DFT results

DFT (r2SCAN) predicts that the C–Si complex (C_O–Si_Ga) in beta-Ga₂O₃ (space group C2/m) (in its lowest form at each charge) (remark: not checked against measurements) has a defect relaxation volume for q = 0 of 0.0 Å3.